* HfGe2 (P6222), (0001) surface, 11.6 Å film: r2SCAN calculated band gap Eg 0.00 eV [lab value: bulk HfGe2 (Cmcm): band gap 0 eV (a metal, no gap)]
* Au4Y (C2/m): r2SCAN+SOC calculated band gap Eg 0.00 eV